DFT results

Formula, Symmetry, Method, Volume [Å³/atom]
BaCoGaN₂, "P1, No. 1", r²SCAN, 17.7